Simulation summary

all-amorphous HfO₂-on-In₂O₃ stack, Hf atom (bonded to 6 O at 2.00 to 2.20 Å; 3.0 Å from the defect's centre; 0.5 Å into the amorphous HfO2 from the interface) at an O vacancy with added N (charge +5; 0.4 Å into the amorphous In2O3 from the interface) in a stack | HSE06 ΔSCF (remark: atoms' shifts narrowly missed their lab check; one small model of the interface; includes a wider rearrangement of the stack; an unsure alignment; atoms move off their sites; the passivant doesn't stay bonded at the defect; a lower structure may be missing; the frozen core made Hf's shifts 21% too large in test molecules) | Hf 4f chemical shift from the average binding energy in the bulk-like region of the amorphous HfO₂ in the absence of the defect: 0.12 eV
bare InAs(110), etch step *InCl + HCl(g) → *InCl-Cl + H (on 1 As), where Cl is shared with In (HCl splitting its H-Cl bond; once the site has reacted with 1 HCl), 1.57 nm² cell | r2SCAN+rVV10 (remark: its k-points omit Γ, so the gap may be too wide) | E_HOMO − E_vac of the slab before reaction: -5.68 eV | slab LUMO energy vs. vacuum before the reaction step: -3.97 eV